Task: estimate the HSE06 result for an interstitial O2 molecule in amorphous In-Zn oxide (In:Zn = 1:1) (at a site beside a void where it rests at charge 0 as a triplet O2 molecule, with O bonded to no metal, and O bonded to no metal) (remark: a learned potential made the glass; not checked against measurements, and a related check on crystals missed; one site in one model).
Answer: effective correlation energy U 0.48 eV

Task: estimate the r²SCAN result for the C(i) defect in Al2Au (space group Fm-3m, No. 225) (lowest-energy site, C coordinated by 4 Al and 1 Au, C referenced to diamond) (remark: not checked against measurements).
Answer: energy of solution ΔE_sol (ZPE not included) 3.17 eV

Task: estimate the optB88-vdW//PBE0-D3(BJ) result for the gas-phase reaction tmeda → CH3N(CH3)CHCH2 + HN(CH3)2 (tmeda: tetramethylethylenediamine) (remark: the same calculation in ωB97M-V missed its lab check on main-group barriers).
Answer: enthalpy of activation at 298 K for a single step 241.8 kJ mol⁻¹

Q: What does B3LYP-D4/C-PCM give for aqueous SiF-Si at a corner of a ten-atom cage cut from silicon and capped with H, as on a (111) face (before any attack on the bond shown by the dash)?
A: The interatomic distance r(Si-Si) for the bond to the departing group is 2.349 Å.

Task: estimate the HSE06 (partly with r2SCAN force constants) + T-matrix and Boltzmann transport result for the Hf(Ga) defect in zinc blende GaP (space group F-43m, No. 216) (defect charge +1, carrier-phonon scattering not included) (remark: the same calculation in r2SCAN missed its lab check on dopants that give free carriers; the defect's scattering is probably a little low; from a small supercell, whose images affect the defect strongly).
Answer: phononic thermal conductivity at 300 K with 1 × 10¹⁷ defects per cubic centimeter 112 W m⁻¹ K⁻¹, k_L (300 K, defect conc. 1e18 cm⁻³) 98.5 W m⁻¹ K⁻¹, phonon thermal conductivity at 300 K and a defect density of 1 × 10¹⁹ cm⁻³ 65.5 W m⁻¹ K⁻¹, lattice thermal conductivity at 300 K for a defect concentration of 1 × 10²⁰ cm⁻³ 32.4 W m⁻¹ K⁻¹ and 300 K lattice thermal conductivity at a defect density of 1E21 cm-3 12.8 W m⁻¹ K⁻¹

Q: What does HSE06//r2SCAN+rVV10 give for the removal of one surface atom as GaF3(g) on rearranged form of fluorinated β-Ga2O3(010), with terminal F and bridging F, after replacing 0.7 O per nm² by 2 F each (1.37 nm² cell) (remark: not checked against measurements; an upper bound)?
A: The energy cost of removal at the easiest site found, with any ligands abstracted from the surface is 2.90 eV.

Q: What does r2SCAN on r2SCAN+rVV10 geometries give for a surface Mo atom (bonded to 10 Mo, and to Cl of the adsorbate; 0.1 Å above the adsorbate-free surface's top heavy atom; one of 4 alike) beside intact adsorbed Si2Cl6 on uncovered (110) face of molybdenum (θ = 0.89 nm⁻²) (remark: at best metastable, as a reacted form is lower)?
A: The Bader charge on Mo in the ground state is 0.06 e and the Bader charge on core-ionised Mo, counting the hole's positive charge is -0.38 e.

Q: What does r²SCAN give for an O atom (bonded to 1 In, 1 Ga and 1 Zn; 2.92 Å from the defect) at an O vacancy holding one H (charge +1; as H on metal; the missing O was bonded to 1 In and 3 Zn; nearest metals Zn at 2.0 Å, In at 2.1 Å, Zn at 2.4 Å, Zn at 2.5 Å and Zn at 3.4 Å) in amorphous In-Ga-Zn oxide (In:Ga:Zn = 3:1:2) (remark: such values missed their lab check; a learned potential made the glass)?
A: The ¹⁷O C_Q is 5.59 MHz and the η_Q is 0.61.

Task: estimate the PBEsol on rescaled r2SCAN geometries result for a freestanding 1.24-nm-thick (111)-oriented thin film of NiSi2 (space group Fm-3m, No. 225) (12 atomic planes, both sides ending in Si 0.78 Å above the adjacent Ni plane as cut, ordered O overlayer adsorbed on the upper side at 8 atoms nm⁻², current in the [1-21] direction at 300 K) (remark: not checked against measurements).
Answer: ballistic conductance per unit width 7.41 G₀/nm, ballistic conductance per unit cross-sectional area 0.461 ×10¹⁵ S/m², area-normalized ballistic conductance relative to bulk 0.758, conductivity relative to bulk at the same constant relaxation time 0.575 and G_bal/G_bal,clean along the same crystal direction 0.865

Q: What does ωB97M-V//r2SCAN+rVV10 give for AsH3 adsorbed on Si(110), with one H on each top Si atom (1.25 nm² cell) (remark: not checked against measurements)?
A: The adsorption energy for molecular (undissociated) adsorption, negative if favorable is -0.19 eV.

Task: estimate the PBE0-D3(BJ) result for the gas-phase reaction InH2I → InH2 + I.
Answer: R(In-I_LG) in the reactant, LG = leaving group 2.674 Å, sum of Wiberg-Mayer bond orders to the leaving ligand 1.07, relaxed force constant of the bond that breaks 140 N/m, q_Bader(LG), reactant (LG = leaving group) -0.49 e and non-ZPE-corrected dissociation energy to fragments in their unrelaxed geometries 337 kJ mol⁻¹

Task: estimate the HSE06//r2SCAN+rVV10 result for the removal of one surface atom as SiF4(g) on restructured amorphous SiO2 surface bearing OH groups following uptake of 5.5 HF per nm² (1.45 nm² slab cell) (remark: not checked against measurements; a rebuilt layer, which a real surface needn't reach; an upper bound; one patch of a glass that a learned potential made).
Answer: energy cost of removal at the easiest site found, with any ligands abstracted from the surface 3.31 eV

Q: What does HSE06 ΔSCF on r2SCAN geometries give for an O atom (neighbours Ga at 1.85 Å (which has 5 O), In at 2.10 Å (5 O), In at 2.15 Å (6 O), Zn at 2.38 Å (5 O)) in amorphous oxide with a metal composition of In:Ga:Zn = 1:1:2 (defect-free quenched configuration #5) (remark: not checked against measurements; a learned potential made the glass)?
A: The O 1s binding energy relative to the average for oxygen in the defect-free film is -0.13 eV.

Task: estimate the HSE06 result for the (F(C) + V(Si)) complex in 4H-CSi (space group P63mc, No. 186) (4H polytype, charge 0, spin 1/2, on the hexagonal site of C and the quasi-cubic site of Si, about C1 symmetry, nucleus: F with 2 Si at 1.89 to 1.94 Å, part of the defect, 3.48 Å from the atom with the most spin).
Answer: atomic spin population (Voronoi partitioning) 0.001 electrons

Q: What does scalar-relativistic PBE0 give for a single gas-phase pair of neutral Na and Cd atoms (ΔE = E_pair − ΣE_atom, lowest electronic state identified) (remark: not checked against measurements)?
A: The V(r = 1.1 Å) is 61.87 eV, the V(r = 1.2 Å) is 40.18 eV, the V(r = 1.3 Å) is 26.60 eV, the V(r = 1.4 Å) is 18.05 eV, the V(r = 1.5 Å) is 12.52 eV and the V(r = 1.6 Å) is 8.851 eV.

Q: What does PBE0-D3(BJ)/SMD//B3LYP-D4 give for Mo–O bond cleavage in MoO2(OH)-OMoO2OH (a cluster model of MoO3) by aqueous NH2OH attacking through its O atom (1 M etchant, 3 more waters treated explicitly, bond from the metal to the incoming group forms first) (remark: this method missed its lab check; includes the metal's uptake of water; the metal may hold too few waters; forms with a further bridge, which can be much lower, were left out)?
A: The ΔG of the reactant complex vs. separated reactants (25 °C) is -51.1 kJ mol⁻¹, the Gibbs free energy of the first transition state (Mo-O bond formation and H transfer) relative to the separated reactants at 25 °C is -17.4 kJ mol⁻¹, the ΔG of the intermediate vs. separated reactants (bond intact, new ligand other than H2O on the metal, 25 °C) is -24.0 kJ mol⁻¹ and the Gibbs energy ΔG of the post-reactive complex relative to the reactants at infinite separation (25 °C) is -6.0 kJ mol⁻¹.